Calculated properties

formula & space group & system & theory & result & measured \\
\hline
B$_8$N$_7$P & No. 8 & +0.8% [100] uniaxial strain & DFT (PBE) & strain energy per atom 0.926 meV atom⁻¹; uniaxial stress σ (positive in tension) 5.933 GPa & - \\
ordered Sc$_{0.25}$Ga$_{0.25}$Al$_{0.5}$N & No. 123 & - & DFT (r2SCAN) & computed direct band gap 1.232 eV & - \\
Hg$_3$SnS$_2$Te$_2$ & No. 123 & - & optB86b-vdW & electronic DOS in a window of about ±0.2 eV centered on the Fermi energy 0.393 states/eV per atom & - \\
AuCu2In & F-43m & on the lattice of AuCu2Ti & DFT (PBE) & mean nearest-neighbour (NN) spacing 2.671 Å; mean distance d$_{avg}$ of the 8 nearest atoms from the In site 2.671 Å & - \\
Pd$_4$Ge$_2$Si$_3$ & No. 38 & - & DFT (PBE) & volume per atom 16.0 Å³/atom & - \\
SiC & No. 24 & - & GFN1-xTB (tight binding) & bulk elastic modulus 198 GPa & SiC (phase not stated): bulk modulus 224 GPa \\
ordered Sn$_{0.125}$Si$_{0.375}$Ge$_{0.5}$ & No. 215 & under biaxial strain of -0.75% in the (111) plane & CHGNet 0.3.0 (machine-learned potential) & strain energy per atom 0.371 meV atom⁻¹; mean biaxial stress (tension positive) -0.361 GPa & - \\
B2 W$_{0.5}$Mo$_{0.5}$ & No. 221 & under biaxial strain of +0.75% in the (001) plane & EAM (force field) & minimum optical phonon frequency ω$_{min}$ at the Γ point (imaginary modes negative) 189.8 cm-1 & - \\